Calculated properties

compound, case, theory, magnesium-25 quadrupole coupling constant eQV_zz/h [MHz], net spin within the atom's Voronoi cell [electrons]
B1 MgO, "Ti(Mg)–V(O) pair, charge -1, spin 3/2, about C4v symmetry, nucleus: Mg with 5 O at 2.12 to 2.13 Å, 3.92 Å from the atom with the most spin", DD-PBE0 on HSE06 geometries, 0.21, -0.048